HCOOH* → COOH* + H* on Ru(0001) precovered with 1.3 cod nm⁻², 1.59 nm² cell, cod: 1,5-cyclooctadiene by r²SCAN+rVV10//rev-vdW-DF2 (remark: the same calculation in rev-vdW-DF2 missed its lab check on clean surfaces' barriers; the clean surface's cell may differ in width) -> transition-state energy relative to that on the clean surface, both referenced to the gas phase 0.18 eV
CH3CH2I(ads) → CH2CH2I(ads) + H(ads) on acetylacetonate-covered Rh(111) (1.9 ligands/nm²), 1.57 nm² cell, acac: acetylacetonate by r²SCAN+rVV10//rev-vdW-DF2 (remark: the same calculation in rev-vdW-DF2 missed its lab check on clean surfaces' barriers; the slab's lower magnetic state isn't used; the clean surface's cell may differ in width) -> transition-state energy relative to that on the clean surface, both referenced to the gas phase 0.91 eV
step CH3CH2OH* → CH2CH2OH* + H* on hfac-precovered Ir(111) (1.9 hfac/nm²), 1.61 nm² cell, hfac: hexafluoroacetylacetonate by RPBE//rev-vdW-DF2 (remark: the clean surface's cell may differ in width) -> transition-state energy relative to that on the clean surface, both referenced to the gas phase 0.37 eV
CH3OH* dissociation into CH3* and OH* on Mo(110) with 4.5 preadsorbed N(CH3)2 per nm², periodic surface cell of 1.12 square nanometres by r²SCAN+rVV10//rev-vdW-DF2 (remark: the same calculation in rev-vdW-DF2 missed its lab check on clean surfaces' barriers; the layer rearranges into a higher form than its reference, and a lower one may exist; only an estimate, as no saddle converged; it binds differently on the clean surface) -> transition-state energy relative to that on the clean surface, both referenced to the gas phase 0.16 eV